Calculated properties

Formula; System; Theory; Remark; Result
the reaction AlFI* → AlF* + I* on Al/Rh-terminated RhAl(110); -; optB88-vdW//rev-vdW-DF2; "this method puts whole depositions too far uphill; a pose with a barely broken bond is lower"; ΔE of reaction with adsorbates at infinite separation -0.56 eV
Ru(0001), with a full layer of H in fcc hollows; "C atom (in C2H7N, which has no bond to the surface; bonded to 3 H and N; one of 2 alike) of reacted Sn(NMe2)4 (split into C6H18N3Sn (on Ru) and C2H7N (with H from the slab, with no bond to the surface)), coverage 0.99 per nm²"; PBEsol ΔSCF on r2SCAN+rVV10 geometries; "not checked against measurements; other products may be lower; a charge-transfer final state, so the main line may lie higher"; C 1s binding energy shift with respect to C bound to 3 H and one N in gas-phase TDMASn after adding the work function of the adsorbate-free surface -0.58 eV